formula  system  functional  remark  shortest bond length Ta-N [Å]  longest bond length Ta-N [Å]  bond length Ta-P (to the adsorbate) [Å]
bare cubic TaN(100), distorted  surface Ta atom (bonded to 5 N, and to P of the adsorbate; 0.6 Å below the adsorbate-free surface's top heavy atom) beside intact adsorbed PH3, coverage 0.65 per nm²  r2SCAN+rVV10  the thin slab distorts; the surface is metastable, as it has a lower form  2.20  2.28  2.58